optB86b-vdW run on Ge2Se3 [P-31m] finished: barrier to sliding = 1.96 meV/Å²
r²SCAN run on Ag2Sc2Zn15 [R-3m] finished: volume = 15.3 Å³/atom
G₀W₀@r²SCAN (with r²SCAN's spin-orbit coupling added) run on Bi3In5O12 [Ia-3d] finished: theoretical least direct gap by G0W0 with spin-orbit coupling = 3.63 eV, theoretical excess of the least direct gap over the band gap by G0W0 with spin-orbit coupling = 0.11 eV
HSE run on ZnAlON [Pca21] finished: volume = 11.1 Å³/atom
r²SCAN run on As3H3Lu2O9 [Pnma] finished: density = 6.02 g/cm³, energy above competing phases = 278 meV/atom, cohesive energy = 4.69 eV/atom
r²SCAN run on Ni7PtSi8 [P-1], (1-11) face, nonmagnetic calculation finished: surface energy = 1.70 J/m2
HSE run on pyrope (Al2Mg3O12Si3) finished: theoretical band gap = 7.06 eV; vs experiment: band gap = 8.7 eV (pyrope, 300 K, normal-incidence specular reflectance)
r²SCAN run on B2FeMn [Amm2] finished: theoretical band gap = 0.00 eV
r²SCAN0 run on Cs24O24Pr7Sc [Cm] finished: density = 4.90 g/cm³, energy above competing phases = 67 meV/atom
r²SCAN+rVV10 run on Rh3Sn5Y2 [Cmc21] finished: shear modulus = 47 GPa, Young's modulus = 124 GPa
r²SCAN+U run on NiO6TeTi [P-31c], (0001) face finished: ionization energy = 7.26 eV
r²SCAN+rVV10 run on CsDySe3Zn [Cmcm] finished: density = 5.59 g/cm³, energy above competing phases = -27 meV/atom; vs experiment: density = 5.59 g/cm³ (orthorhombic, 153 K, X-ray density)
HSE run on MoN3Na3 [Cc] finished: theoretical least direct gap = 2.52 eV, theoretical band gap with spin-orbit coupling = 2.51 eV
a hydrogen-like model (on r²SCAN+rVV10's band mass) run on CdGa2SnAs4 [I-42m], Si on Cd's site (remark: a hydrogen-like estimate) finished: defect's donor level by HSE06, below the conduction-band bottom = 0.00 eV, defect's deepest level by HSE06, from the nearer band edge = 0.01 eV
r²SCAN run on GaLi4Pd3 [R3m], (01-12) face finished: surface energy = 0.99 J/m2
r²SCAN run on Co8Fe [I4/mmm] finished: net moment = 1.94 μB/atom
r²SCAN+rVV10 run on AuErSe3Sr [Cmcm] finished: volume = 24.6 Å³/atom
r²SCAN run on MgO3V [Cmcm] (remark: the magnetic order is undecided) finished: net moment = 0.20 μB/atom
r²SCAN run on Pt3Pu2 [Cmce] finished: largest atomic moment = 4.82 μB, magnetisation = 0.00 T, size of the spin polarisation at Fermi level = 0.00 %, lead of parallel spins over the best other order = -8 meV per magnetic atom
r²SCAN run on AuHf2 [I4/mmm], (001) face finished: work function = 4.52 eV
HSE06, as a correction to r²SCAN+rVV10 run on Ag2CdSiTe4 [I-42m], (001) face finished: ionisation energy by HSE06 = 5.00 eV, electron affinity by HSE06 = 3.75 eV
r²SCAN+rVV10 run on I3In2Tl [P21/m] finished: density = 6.11 g/cm³, energy above competing phases = 3 meV/atom, cohesive energy = 2.59 eV/atom
r²SCAN run on Ir3Ti5 [P4/mmm], (111) face finished: surface energy = 2.20 J/m2
G0W0 with spin-orbit coupling run on SrCaGe [P4/nmm] finished: theoretical band gap = 1.10 eV